DFT results

At the optB88-vdW level, the (100) surface of Mg2Cd2HgTeSe4 [C2] (14.5 Å film) (remark: doubtful: it includes the strain energy of another functional's geometry) shows a surface formation energy of 0.8 J/m2. According to DFT-PBE, the alpha-tungsten disilicide(001) surface (thickness t = 7.8 Å) (remark: doubtful: it includes the strain energy of another functional's geometry) has a surface formation energy of 2.5 J/m2. According to AM05, the N2ScY(110) surface [P4/mmm, no. 123] (thickness t = 9.4 Å) (remark: doubtful: it includes the strain energy of another functional's geometry) has a surface formation energy of 1.0 J/m2. At the rev-vdW-DF2 level, the (0001) surface of Ag [R-3m] (14.6 Å film) shows a surface formation energy of 1.0 J/m2. Experiment gives Ag (Fm-3m) a mean surface energy of 1.13 J/m² (solid-vapor interface). At the DFT-PBE level, the (110) surface of CsCl-type CsI [Pm-3m] (16.5 Å film) shows a surface formation energy of 0.1 J/m2. According to PET-OMAD-S (machine-learned potential), the C2WZr(11-20) surface [P-6m2, no. 187] (thickness t = 4.6 Å) has a surface formation energy of 2.7 J/m2. At the rigid-ion Morse (force field) level, the nickel oxide(101) surface [P42/mmc, no. 131] (thickness t = 4.9 Å) shows a surface formation energy of 0.8 J/m2. According to DFT (LDA), the w-boron nitride(10-10) surface [P63mc, no. 186] (thickness t = 11.1 Å) (remark: doubtful: it includes the strain energy of another functional's geometry) has a surface formation energy of 2.5 J/m2. At the DFT-PBEsol level, the zirconium titanate(010) surface [P21/m, no. 11] (thickness t = 5.4 Å) shows a surface formation energy of 1.1 J/m2. According to SevenNet-0 (machine-learned potential), the CoNiSi2(110) surface [Pmm2, no. 25] (thickness t = 4.3 Å) has a surface formation energy of 1.1 J/m2. According to PET-OMat-S (machine-learned potential), the (001) surface of CoNiAl2 [P21] (9.1 Å film) has a surface formation energy of 2.5 J/m2. According to PET-OMat-S (machine-learned potential), the (010) surface of Ge2BiSbTe5 [Cm] (9.1 Å film) has a surface formation energy of 0.1 J/m2. According to EAM (force field), the (100) surface of PdNi5 [C2/m] (6.2 Å film) has a surface formation energy of 1.7 J/m2. According to PET-OMAD-S (machine-learned potential), the dhcp potassium(10-10) surface (thickness t = 12.2 Å) has a surface formation energy of 0.1 J/m2. As measured, K (Im-3m) has a mean surface energy of 0.12 J/m². At the DFT (r2SCAN) level, the hexagonal sodium antimonide(0001) surface [P63/mmc, no. 194] (thickness t = 4.7 Å) (remark: doubtful: it includes the strain energy of another functional's geometry) shows a surface formation energy of 0.3 J/m2. According to MACE-MPA-0 (machine-learned potential), the Al2CoRh(110) surface [P4/mmm, no. 123] (thickness t = 6.2 Å) has a surface formation energy of 1.9 J/m2. According to MACE-MPA-0 (machine-learned potential), the (010) surface of BaAl2Si2 [Pnma] (4.3 Å film) has a surface formation energy of 0.8 J/m2. At the PET-OMat-S (machine-learned potential) level, the BrClK2(110) surface [P4/mmm, no. 123] (thickness t = 9.8 Å) shows a surface formation energy of 0.1 J/m2. At the rVV10 level, the hexagonal close-packed yttrium(10-10) surface (thickness t = 12.5 Å) (remark: doubtful: it includes the strain energy of another functional's geometry) shows a surface formation energy of 1.1 J/m2. According to EAM (force field), the L10 FeNi(101) surface (thickness t = 12.1 Å) has a surface formation energy of 1.8 J/m2. At the SevenNet-0 (machine-learned potential) level, the germanium telluride(10-10) surface [P63/mmc, no. 194] (thickness t = 14.7 Å) shows a surface formation energy of 0.2 J/m2. According to DFT-PBEsol, the (10-10) surface of MoNbAs2 [P-3m1] (14.4 Å film) has a surface formation energy of 1.6 J/m2. According to DFT (r2SCAN), the chromium gallium carbide MAX phase(10-10) surface [P63/mmc, no. 194] (thickness t = 12.3 Å) (remark: doubtful: it includes the strain energy of another functional's geometry) has a surface formation energy of 2.1 J/m2. At the MACE-MPA-0 (machine-learned potential) level, the tungsten(110) surface (thickness t = 8.9 Å) shows a surface formation energy of 3.3 J/m2. In the lab, W (Im-3m) shows a mean surface energy of 2.9 J/m² (crystal-vapor).